With ωB97M-V//ωB97X-D3(BJ), we obtain for the gas-phase dissociative electron attachment e⁻ + Zn(NEtMe)2 → Zn(NEtMe)⁻ + NEtMe (remark: not checked against measurements) a thermodynamic threshold energy at 0 K of 1.67 eV. Calculations on AlMe2Cl adsorbed on fluorinated monoclinic HfO2(-111), with 18.3 F per nm² (intact molecule, surface coverage 0.76 nm^-2) with RPA@PBEsol//r2SCAN+rVV10 (remark: not checked against measurements; counts from the monomer, though the vapour can be largely dimers; the surface is metastable, as it has a lower form; a bond of the surface opens) yield an adsorption energy E_ads (negative = exothermic) of -1.32 eV. Calculations on an O atom (bonded to 1 In and 3 Zn; 2.99 Å from the defect) at an O vacancy holding one H (charge -1; as H on metal; the missing O was bonded to 1 In, 1 Ga and 2 Zn; nearest metals Zn at 2.0 Å, In at 2.1 Å, Zn at 2.3 Å, Ga at 2.4 Å and Zn at 2.9 Å) in In-Ga-Zn oxide (amorphous, 5:1:6 metal atomic ratio) with r2SCAN (remark: such values missed their lab check; a learned potential made the glass; it may ionize in a larger cell; metals trap two of the electrons, and in HSE06 such forms are almost never as stable as charge +1) yield a NQCC C_Q for ¹⁷O of 3.95 MHz and an asymmetry parameter of the nuclear quadrupole interaction of 0.46. Calculations on a C–C defect pair (C_O–C_O) in α-quartz silicon(IV) oxide (charge +1, spin 1/2, about C1 symmetry, nucleus: O with 2 Si at 1.59 to 1.62 Å, 3.78 Å from the atom with the most spin) with HSE06 (remark: this charge is never the stable one) yield an oxygen-17 hyperfine interaction tensor eigenvalue closest to zero of -12.9 MHz, a ¹⁷O HFC principal value Aii (second largest in magnitude) of -13.0 MHz, a ¹⁷O A-tensor eigenvalue of largest magnitude of -19.0 MHz and a core-polarization contribution to the ¹⁷O isotropic hyperfine coupling constant of 1.16 MHz. With LDA, we obtain for polar orthorhombic (Pca21) Hf0.5Zr0.5O2 with C on 6.25% of the cation sites (unstressed, disorder represented by a single Hf15Zr15C2O64 quasirandom cell) (remark: not checked against measurements) a Hill-averaged bulk modulus of 215 GPa and a shear modulus (Voigt–Reuss–Hill average) of 100 GPa. Calculations on SiGe (F-43m) with Sb on 3.7% of the Si sites (8.7×10²⁰ cm⁻³) (ordered alloy, periodic array of neutral dopants, at the undoped r2SCAN lattice, no spin-orbit coupling) with r2SCAN (remark: the same calculation in HSE06 missed its lab check) yield an optical effective mass of the undoped host in the rigid-band approximation at the same electron concentration of 0.377 m₀ and an unscreened plasma energy of the undoped host in the rigid-band approximation at the same electron concentration of 1.78 eV. Calculations on the gas-phase reaction IrCp(CO)(thf) → IrCp(CO) + THF (thf: tetrahydrofuran) with ωB97M(2)//PBE0-D3(BJ) (remark: not checked against measurements; a ground state's spin is unsure) yield a ΔH_diss(298 K) of the bond of 126.0 kJ/mol. Calculations on dissociative electron capture by gaseous SF3Br to give SF3 + Br⁻ with r2SCAN-D4//ωB97X-D3(BJ) (remark: not checked against measurements) yield a thermodynamic threshold energy at 0 K of -1.49 eV. Calculations on a single H atom adsorbed on bare Si(100) in the p(2×2) asymmetric-dimer reconstruction with transition-state theory on HSE06//r2SCAN+rVV10 with r2SCAN+rVV10's prefactor (remark: the same calculation in r2SCAN+rVV10 missed its lab check on barriers; the prefactor is assumed, and may be tenfold off) yield a single-path hopping rate in the second most favorable direction at 25 °C of 2.7e-20 s⁻¹, a single-path hopping rate in the second most favorable direction at 100 °C of 1e-13 s⁻¹, a single-path hopping rate in the second most favorable direction at 250 °C of 3.3e-06 s⁻¹ and a single-path hopping rate in the second most favorable direction at 400 °C of 0.051 s⁻¹. Calculations on a Ga atom (neighbours O at 1.82, 1.84, 1.86 and 1.87 Å; nearest metal Zn at 2.98 Å; 1.94 Å from the defect) at an O vacancy (charge +2; the missing O was bonded to 1 In and 2 Ga; nearest metals Ga at 1.9 Å, Ga at 2.2 Å, In at 2.3 Å, Zn at 2.8 Å and Zn at 2.9 Å) in a-InGaZnO4 with HSE06 ΔSCF on r2SCAN geometries (remark: not checked against measurements; a learned potential made the glass; without the cell's charged background, about 0.2 eV higher per unit of positive charge) yield a Ga 2p chemical shift in binding energy, referenced to the average of all Ga sites in the defect-free film of 0.17 eV. Calculations on H2 adsorbed on a full inhibitor layer of methanesulfonic acid (bound by MeSO3H → CH3SO3* + ½ H2; 5.4 per nm²) on Cu (111), bare (1.48 nm² supercell, gas pressure 10 Pa) with transition-state theory on optB88-vdW//r2SCAN+rVV10 (remark: r2SCAN+rVV10 missed its lab check on layers' densities and losses) yield a log10 θeq of the intact molecule at 250 °C, neglecting reactions of -12.5. Calculations on a vacuum-separated ZrO2 (112) slab containing 8 cation planes and constructed from the tetragonal structure (space group P42/nmc) (clean (1×2) slab, indexed to a 3.6 Å × 3.6 Å × 5.2 Å cell) with r2SCAN+rVV10 (remark: not checked against measurements; it may have no barrier to the lower form; only metastable) yield an average bond length d_avg in cation layer 1 counted from the side where the vacuum level is higher of 2.082 angstrom, an average bond length d_avg in cation layer 2 counted from the side where the vacuum level is higher of 2.115 angstrom, an average bond length d_avg in cation layer 3 counted from the side where the vacuum level is higher of 2.151 angstrom, an average bond length d_avg in cation layer 4 counted from the side where the vacuum level is higher of 2.160 angstrom, an average bond length d_avg in cation layer 5 counted from the side where the vacuum level is higher of 2.148 angstrom and an average bond length d_avg in cation layer 6 counted from the side where the vacuum level is higher of 2.157 angstrom. With r2SCAN, we obtain for an O atom (neighbours Ga at 1.85 Å (which has 3 O), Ga at 1.86 Å (4 O), Ga at 1.97 Å (5 O); 2.99 Å from the defect) at an O vacancy (charge +1; the missing O was bonded to 4 Ga; nearest metals Ga at 1.9 Å, Ga at 2.2 Å, Ga at 2.3 Å, Ga at 2.4 Å and Ga at 3.5 Å) in amorphous In-Ga oxide (In:Ga = 1:5) (remark: not checked against measurements; a learned potential made the glass; it may ionize in a larger cell; this form is never the stable one in HSE06) a one-third of the trace of the ¹⁷O hyperfine tensor of -65.6 MHz, an oxygen-17 principal hyperfine parameter A of smallest magnitude of -58.6 MHz, an intermediate-magnitude principal component of the oxygen-17 hyperfine interaction of -58.9 MHz and a ¹⁷O hyperfine tensor eigenvalue of greatest magnitude of -79.4 MHz. With ωB97M-V/SMD//B3LYP-D4, we obtain for the first transition state in the aqueous cleavage of the Si-Si bond of SiH2(OH)-Si(SiH3)(GeH3)2 (a cluster model of SiGe) by water (3 further explicit waters, in pure water, direct path with no adduct; at this point: Si-O forms, Si-Si breaks and 2 H transfers) a Wiberg index of the scissile Si–Si bond to the leaving group of 0.51, an intrinsic atomic orbital (IAO) charge on the Si center of 1.17 e, a leaving Si atom charge (IAO) of -0.30 e and a forming-bond Si–O Wiberg index of 0.53. Calculations on gaseous Hnacnac (name: N,N'-dimethyl-2,4-pentanediimine (enamine)) with ωB97X-D3(BJ) yield a ZPVE of 5.580 eV. Calculations on an F atom (bonded to B; one of 3 alike) of intact adsorbed BF3 on amorphous Si3N4 with NH2 and NH surface densities of 4.3 and 4.3 nm⁻², respectively (surface concentration Γ = 0.86 nm⁻²) with HSE06 ΔSCF on r2SCAN+rVV10 geometries (remark: not checked against measurements; one small patch, and a learned potential made the glass; the surface is metastable, as it has a lower form) yield a F 1s XPS chemical shift referenced to the F atom bonded to B in the free BF3 molecule of -4.77 eV. With r2SCAN, we obtain for V_O defect in amorphous Ga-Zn oxide, Ga/Zn = 1/1 (over 32 sampled electron-trap-capable sites, EC − EF = 0 eV) (remark: a learned potential made the glass; not checked against measurements) a share of sites most stable in charge state 0 of 66 % and a share of sites most stable in charge state +2 of 34 %. Calculations on the gas-phase reaction AlMe3(NH3) → AlMe3 + NH3 with r2SCAN-D4//PBE0-D3(BJ) (remark: this method missed its lab check) yield a ΔH_diss(298 K) of the bond of 100.1 kJ/mol. With PBEsol, we obtain for monoclinic P21/c ZrO2 with 3.12% cation-site Be doping and 1.56% of O sites vacant for charge compensation (epitaxially strained to the (111) plane of the polar phase at 0% biaxial strain, in its own lowest-energy orientation, single Zr31BeO63 SQS) (remark: not checked against measurements; the monoclinic phase is strongly distorted) an average low-frequency dielectric constant at constant strain of 27.9, a static permittivity normal to the film at fixed strain, with its long axis at about 55° to the film's normal, its twofold axis at about 55° to the film's normal and the normal within its acute angle of 25.4, an ε∞ (mean) of 5.23, a smallest principal value of εr^S (static) of 19.5, an intermediate principal static dielectric constant (strain-clamped) of 25.9 and a highest principal static k value at fixed strain of 38.4. Calculations on the band of the umbrella of SiH3 bonded to O (one mode per cell) at the reacting site after the step O-H* + SiH3(NSi2H6) → O-SiH3* + disilazane on hydroxylated α-Al2O3(0001) with a bridging OH density of 15.3 nm⁻² (1.4 nm² supercell) with r2SCAN+rVV10 (remark: not checked against measurements; the product may have lower forms) yield an IR intensity per cell from the dynamic dipole normal to the surface of 96 km/mol. With optB88-vdW on rev-vdW-DF2 geometries, we obtain for an ordered monolayer of the carboxylic acid C9H18O2 (R-COOH → RCOO* + ½ H2, R = octyl) on bare (110)-oriented molybdenum surface (molecules packed at 4.77 per nm², 1 to a cell) (remark: not checked against measurements; a carboxylate has bent over, and binds through its carbon too) a SAM formation energy per molecule vs the unfunctionalized surface and gas-phase precursor (negative if exothermic) of -3.20 eV. Calculations on SiMe2Cl2 adsorbed on a free monolayer of MoS2 (coverage 0.72 per nm², intact) with HSE06-D3//r2SCAN+rVV10 (remark: not checked against measurements) yield an adsorption energy E_ads (negative = exothermic) of -0.59 eV. With B2GP-PLYP-D3(BJ)//ωB97X-D3(BJ), we obtain for the gas-phase dissociative ionization e⁻ + Ni(CO)2(PH3) → Ni(CO)2⁺ + PH3 + 2 e⁻ (remark: not checked against measurements; the double hybrid and the other functionals disagree) a thermodynamic threshold energy at 0 K of 10.46 eV. Calculations on the BI2 + F⁺ + 2e⁻ channel in the electron ionization of gas-phase BFI2 with r2SCAN-D4//ωB97X-D3(BJ) (remark: not checked against measurements) yield a thermodynamic threshold energy at 0 K of 24.25 eV.